Computed values

[PBEsol] Heusler FeCo2Ge, neutral Fe_Co, 32-atom cell: mean outward displacement of first-shell atoms from the defect site = -0.011 Å, maximum host-atom displacement = 0.017 Å
[PBE] ordered Ga0.5Al1.5NP (space group #6), neutral V_P (next to 4 Al), 32-atom cell: mean outward displacement of first-shell atoms from the defect site = -0.095 Å, maximum host-atom displacement = 0.332 Å
[PBE] SnCuPF (space group #123), neutral Sn_Cu, 32-atom cell: mean outward displacement of first-shell atoms from the defect site = 0.307 Å, maximum host-atom displacement = 0.929 Å
[PBE+D3(BJ)] ordered In0.75Ga0.25Te0.25Se0.75 (space group #156), neutral In_Ga, 32-atom cell: mean outward displacement of first-shell atoms from the defect site = 0.119 Å, maximum host-atom displacement = 0.204 Å
[LDA] Sc2GaAlO6 (space group R3), neutral Al-on-Ga antisite, 40-atom cell: mean outward displacement of first-shell atoms from the defect site = -0.054 Å, maximum host-atom displacement = 0.063 Å
[PBEsol] Hf4C3N (space group #221), neutral N_C, 32-atom cell: mean outward displacement of first-shell atoms from the defect site = 0.011 Å, maximum host-atom displacement = 0.015 Å
[PBEsol] FeB-type TiSi, neutral V_Si, 32-atom cell: mean outward displacement of first-shell atoms from the defect site = -0.024 Å, maximum host-atom displacement = 0.129 Å
[PBE] La2HfWO8 (space group Pc), neutral La vacancy (site 2 of 2), 24-atom cell: mean outward displacement of first-shell atoms from the defect site = 0.170 Å, maximum host-atom displacement = 0.557 Å
[PBEsol] ordered Hf0.25Zr0.75O2 (space group #38), neutral Hf_Zr (site 1 of 2), 24-atom cell: mean outward displacement of first-shell atoms from the defect site = -0.007 Å, maximum host-atom displacement = 0.010 Å
[PBE] ordered Mg0.5Cd0.5Te (space group #160), neutral Te_Mg, 28-atom cell: mean outward displacement of first-shell atoms from the defect site = 0.233 Å, maximum host-atom displacement = 0.372 Å
[r2SCAN] intermetallic NbW4 (space group #139), neutral W_Nb, 25-atom cell: mean outward displacement of first-shell atoms from the defect site = -0.017 Å, maximum host-atom displacement = 0.017 Å
[PBEsol] WSiC2 (space group #186), neutral V_W, 32-atom cell: mean outward displacement of first-shell atoms from the defect site = 0.158 Å, maximum host-atom displacement = 0.509 Å
[PBE] ReSTe (space group I-4m2), neutral S vacancy, 24-atom cell: mean outward displacement of first-shell atoms from the defect site = -0.026 Å, maximum host-atom displacement = 0.058 Å
[PBEsol] ordered Sn0.5Ge0.5O2 (space group #31), neutral V_O (next to 3 Ge), 24-atom cell: mean outward displacement of first-shell atoms from the defect site = -0.008 Å, maximum host-atom displacement = 0.152 Å
[PBE+D3(BJ)] ordered W0.5Mo0.5S1.5Te0.5 (space group #156), neutral W_Mo (site 2 of 2), 48-atom cell: mean outward displacement of first-shell atoms from the defect site = -0.001 Å, maximum host-atom displacement = 0.006 Å
[PBE+D3(BJ)] δ-GaSe, neutral V_Se (site 3 of 4), 48-atom cell: mean outward displacement of first-shell atoms from the defect site = -0.381 Å, maximum host-atom displacement = 0.381 Å